Calculated properties

DFT-HSE06 gives an Al atom (bonded to 1 F at 1.71 Å and 4 O at 1.82 to 2.05 Å; bonded to the added F; 2.2 Å into the amorphous Al2O3 from the interface) at an As dangling bond (backed by one As, one Ga and one In) with added F (charge -1; spin moment 1 μB; 0.2 Å into the In0.5Ga0.5As from the interface) in a stack of Al₂O₃-covered, arsenic-terminated In₀.₅Ga₀.₅As(001) (remark: one small model of the interface; the alloy is an ordered stand-in; the passivant doesn't stay bonded at the defect; the defect has rebonded away from its first site) an intrinsic-atomic-orbital (IAO) charge of Al (ground state) of 1.38 e.

r²SCAN+rVV10 predicts that the band of the O-H stretch of weakly hydrogen-bonded OH bonded to Si (the lower in wavenumber of 2 such; one mode per cell) at the reacting site after the step O-Ru(C5H5)* + H2O + H2O → O-Ru(OH)* + CpH + H2O (earlier: RuCp2 binds at O-H and loses Cp as CpH) on α-cristobalite SiO2(101) with 4.9 single silanols per nm² (1.6 nm² cell) (remark: such values missed their lab check in r2SCAN+rVV10; the product may have lower forms; rough for a hydrogen-bonded group) has an anharmonic wavenumber (Morse estimate) of 3505 cm-1.

DFT-r2SCAN gives an O atom (bonded to 1 In, 1 Ga and 2 Zn; 3.08 Å from the defect) at an O vacancy with one H 3.7 Å away (charge -1; as H on metal; the missing O was bonded to 4 In; the metals nearest to the vacant site are Ga at 1.7 Å, In at 1.7 Å, In at 1.8 Å, In at 3.2 Å and Zn at 3.6 Å) in amorphous In-Ga-Zn oxide (In:Ga:Zn = 4:1:1) (remark: such values missed their lab check; a learned potential made the glass; it may ionize in a larger cell; metals trap two of the electrons, and in HSE06 such forms are almost never as stable as charge +1) a quadrupole coupling C_Q of ¹⁷O of 2.89 MHz and a field-gradient asymmetry η of 0.62.

r²SCAN on r²SCAN+rVV10 geometries predicts that the reaction Si-O + NH3 → Si-NH2 + H-O of one molecule with one Si-O bond in TiSi₂O₆ (amorphous) (at one 1.66 Å bond of the attacked SiO4 unit, selected for low transition-state energy, the leaving O bridging 1 Si and 1 Ti at an angle of 142°) (remark: barely checked against measurements; a learned potential made the glass; other bonds change too; probably about 0.2 eV too low, to judge by coupled cluster on molecules; the search is unsure in glasses with a metal; the highest of 2 saddles; next to no barrier is left with zero-point energy) has an activation barrier (from the molecule's lowest state beside the bond) of 0.03 eV.

DFT-r2SCAN gives Zr on Ni's site in amorphous Ni60Nb40 (mean over sites) (remark: not checked against measurements; a learned potential made the glass; only 2 sites gave a value) a substitution energy (against bulk Zr and bulk Ni) of 1.05 eV.

r²SCAN+rVV10 gives a C atom (in C4H10Al; bonded to 3 H and C; 2.2 Å above the adsorbate-free surface's top heavy atom) of reacted AlEt3 (split into C4H10Al (on Ga and O) and C2H5 (on Ga)) on bare (010) β-Ga₂O₃ (0.73 nm⁻² coverage) (remark: the surface is metastable, as it has a lower form; other products may be lower) a bond length C-H of 1.09 Å and a bond length C-C of 1.54 Å.

CCSD(T)//ωB97X-D3(BJ) gives gaseous Y(NHMe)3 (name: tris(methylamido)yttrium) (remark: not checked against measurements) a vertical ionization energy of 7.92 eV, an adiabatic ionization energy of 7.40 eV, an adiabatic electron affinity of 0.35 eV and an anion vertical detachment energy of 0.64 eV.

PBE0-D3(BJ)//ωB97X-D3(BJ) predicts that the gas-phase protolysis GeH(OCH3)3 + CH3OH → Ge(OCH3)4 + H2 has a reaction enthalpy at 298 K of -31.2 kJ/mol.

ωB97X-D3(BJ) predicts that the transition state of the gas-phase protolysis Rh(CH2CHCH2)3 + PH3 → Rh(CH2CHCH2)2(PH2) + CH3CHCH2 (singlet path) has a magnitude of the imaginary frequency of 1405 cm-1 and a total Hirshfeld charge on the first reactant's atoms of -0.01 e.

harmonic transition-state theory on r²SCAN+rVV10//rev-vdW-DF2 gives the surface step Al(CH₃)₂Cl(ads) → Al(CH₃)Cl(ads) + CH₃(ads) on Al/Sc-terminated Al₃Sc(111) with a preadsorbed I coverage of 5.2 nm⁻² (simulation cell of 1.16 nm² in the surface plane) (remark: the same calculation in rev-vdW-DF2 missed its lab check on clean surfaces' barriers; the layer rearranges into a higher form than its reference, and a lower one may exist; any barrier to entering the layer is left out; may be too fast, as any rise to the separated fragments isn't counted) a log10 of the reaction probability per collision from the gas (300 °C, if the layer doesn't block it) of -5.5.

DFT-HSE06 predicts that nitrogen on the oxygen site near the interface of a-Al₂O₃ on a-InGa₃Zn₂O₈ (0.7 Å from interface 1 in a-Al₂O₃, coordinated by 3 Al) (remark: one site in one model; this method missed its lab check) has a transition level above valence band of amorphous InGa3Zn2O8 (0/-1) of 2.13 eV, a transition level below conduction band of amorphous InGa3Zn2O8 (0/-1) of 0.73 eV, a transition level above valence band of amorphous Al2O3 (0/-1) of 1.86 eV and a transition level below conduction band of amorphous Al2O3 (0/-1) of 3.58 eV.

HISS predicts that an N-vacancy–2F complex near the interface of a Si₂N₂O overlayer on Si(001) (at a depth of 0.2 Å in the Si from interface 1) (remark: one site in one model; the defect moves or rebonds away from this site; not checked against measurements) has a passivation reaction energy (negative if exothermic) exchanging atoms with F2 molecules (Fermi level at mid-gap of Si) of -9.70 eV and a passivation reaction energy (negative if exothermic) from 2 HF, releasing H2 (Fermi level at mid-gap of Si) of -3.62 eV.